First-principles data

When Cs2Pt(CN)4Cl2 in #15 is calculated with DFT-r2SCAN, the formation energy is -0.35 eV/atom.
We ran DFT-r2SCAN on Ca3Pt2Si4 (calcium platinum silicide) in #12 and found that its formation energy is -0.84 eV/atom.